Simulation summary

When CdHfO3 [R-3] is calculated with DFT-r2SCAN, the average volume per atom is 13.1 Å3/atom.